PBEsol predicts that a (100)-oriented slab of intermetallic RuCo2 (about 9 Å thick ({10-12} on the underlying hexagonal axes), with Ir for the outermost Co) has a WF of 5.19 eV.
PBEsol gives the (010) surface of Pd3P (space group Pnma) (11.1 Å film) a WF of 4.53 eV.
WC predicts that an As1 P1 Si1 Zn1(11-20) slab (space group R3m) (5.7 Å film) has a WF of 5.26 eV.
LDA predicts that an intermetallic PtNi3Al4(110) slab (space group P4/mmm) (10.2 Å film) has a WF of 4.81 eV.
optB88-vdW gives an intermetallic In3GaBi4(001) slab (space group I-42m) (9.8 Å film) (remark: doubtful) a WF of 4.39 eV.
PBE+D3 gives an intermetallic Li2AuSn(110) slab (space group F-43m) (6.8 Å film) a WF of 3.81 eV.
WC gives the (11-20) surface of platinum cobalt oxide PtCoO2 (space group R-3m) (4.3 Å film) a WF of 4.72 eV.
PBE gives a C3 Mo1 Si2(010) slab (space group Imm2) (19.2 Å film) a WF of 5.14 eV.
PBE predicts that an intermetallic Pt2NiCd(010) slab (space group C2/m) (5.5 Å film) has a WF of 4.59 eV.
rev-vdW-DF2 predicts that an intermetallic LiAuSn2(10-10) slab (space group P-3m1) (11.3 Å film) has a WF of 4.07 eV.
r2SCAN+rVV10 gives a C1 N1 Nb4(010) slab (space group P21/m) (6.2 Å film) a WF of 3.54 eV.
PBEsol predicts that an intermetallic CaBi2(001) slab (space group Cmcm) (4.5 Å film) has a WF of 3.70 eV.
AM05 gives an intermetallic CoCu(11-20) slab (space group R-3m) (6.2 Å film) a WF of 4.30 eV.
PBE gives an intermetallic CuSn4(110) slab (space group Ccce) (11.1 Å film) a WF of 4.12 eV.
PW91 gives a FeSi-type MnSi(001) slab (4.5 Å film) a WF of 4.43 eV.
MS2 predicts that a Ge1 Si3 Ta1 W1(010) slab (space group Amm2) (4.6 Å film) has a WF of 4.48 eV.
PBE predicts that a Ge1 Pd2 Si1(100) slab (space group Pmn21) (6.9 Å film) has a WF of 4.53 eV.
PBEsol predicts that the (11-20) surface of TaNbC (space group P3m1) (7.8 Å film) has a WF of 3.56 eV.
PBE predicts that the (001) surface of MnP-type NiSi (space group Pnma) (5.6 Å film) has a WF of 4.30 eV. Experimentally, NiSi (Pnma) has a work function of 4.82 eV.
r2SCAN gives a Ge1 Ni1 Pd1 Si1(100) slab (space group Pmn21) (5.0 Å film) a WF of 4.53 eV.
BLYP predicts that a 2H-Ag(11-20) slab (5.7 Å film) has a WF of 4.05 eV. When Ag (Fm-3m) is measured, the work function is 4.64 eV.
PBEsol predicts that the (001) surface of GaAl2 (space group C2/c) (4.6 Å film) has a WF of 4.30 eV.
LDA gives a (010) film of Ti2GaSi (about 10 Å thick (on the ordered crystal's own axes), with Cd for the outermost Ga) (remark: doubtful) a WF of 4.41 eV.
PBE predicts that a Ni(001) slab (7.0 Å film) has a WF of 4.89 eV. In the lab, it shows a work function of 5.22 eV ((001) face).